## Ga3CuPd4Y2 in P-4m2
DFT (r2SCAN) results
Y 4d contribution to N(EF) in states per eV per Y atom: 0.78
Pd 4d contribution to N(EF) in states per eV per Pd atom: 0.18
Cu 3d contribution to N(EF) in states per eV per Cu atom: 0.11
Ga 4s contribution to N(EF) in states per eV per Ga atom: 0.044
Ga 4p contribution to N(EF) in states per eV per Ga atom: 0.47

## ZnAg2F4 in Pbam
r²SCAN shifted to the HSE06 gap results
index of refraction for a-polarized light (589 nm): 1.75
index of refraction along b at a wavelength of 589 nm: 1.76
refractive index along the c axis at 589 nm: 1.77

## BiCu2Br6 in P-1
r²SCAN+U+rVV10 results
E_form: -0.58 eV atom⁻¹

## Cu3LaSe3 in R-3
DFT (r2SCAN) results
5d orbital population per La atom (occupied states): 2.0
4f orbital population per La atom (occupied states): 0.2
normalized first moment of the occupied La 4f projected density of states about the VBM: -1.73 eV
3d orbital population per Cu atom (occupied states): 9.8
normalized first moment of the occupied Cu 3d projected density of states about the VBM: -2.17 eV
4p orbital population per Se atom (occupied states): 4.8